Calculations on triclinic Bi$_{2}$MnCrO$_{6}$ (P1) with r²SCAN+U yield a cell volume per atom of 12.3 Å³ per atom.

With r²SCAN+rVV10, we obtain for tetragonal Rb$_{4}$ICl$_{3}$ (I4/mmm) a cell volume per atom of 39.0 Å³ per atom.

Calculations on orthorhombic La$_{2}$AuInSe$_{5}$ (Cmc2$_{1}$) with r²SCAN+rVV10 yield a cell volume per atom of 26.0 Å³ per atom.

Calculations on monoclinic Zn$_{2}$(O$_{2}$)F$_{4}$ (C2/m) with r²SCAN+rVV10 yield a cell volume per atom of 12.6 Å³ per atom.

Calculations on SrLaMnSbO6 (Pc) with r²SCAN+U yield a cell volume per atom of 13.3 Å³ per atom.

Calculations on tetragonal MgAg$_{6}$Ge (P4/mmm) with r2SCAN yield a cell volume per atom of 17.4 Å³ per atom.

Calculations on orthorhombic MgPtGa$_{4}$ (Cmcm) with r2SCAN yield a cell volume per atom of 17.6 Å³ per atom.

With r²SCAN+rVV10, we obtain for Sr4SiAs4 (P-43n) a cell volume per atom of 28.5 Å³ per atom.